First-principles data

- CdHg$_{3}$S$_{4}$ (P-43m, cubic), fixed MgHg$_{3}$S$_{4}$ cell: PBEsol longitudinal sound velocity v$_{l}$ (polycrystalline) 3.514 km/s, transverse elastic wave velocity in the polycrystal 1.427 km/s, θ$_{D}$ from elastic constants 165.2 K
- HfTiZn4Al6 (I-42m): PET-MAD-S 1.6 (machine-learned potential) single-crystal elastic constant C11 173.7 GPa, single-crystal elastic constant C12 25.91 GPa, single-crystal elastic constant C13 52.15 GPa, single-crystal elastic constant C33 202.5 GPa, single-crystal elastic constant C44 -32.87 GPa